Calculated properties

Rh3Sn (I4/mmm) by r²SCAN+rVV10 (remark: doubtful: it includes the strain energy of another functional's geometry) -> ΔHf -0.3 eV/atom
Mg4SnSe2STe2 (Pm) by SCAN (remark: doubtful: it includes the strain energy of another functional's geometry) -> ΔHf -1.0 eV/atom
NaAlSe2 (I-42d) by DFT (r2SCAN) -> ΔHf -1.2 eV/atom
Nb7Rh6 (R-3m) by DFT (PBEsol) -> ΔHf -0.4 eV/atom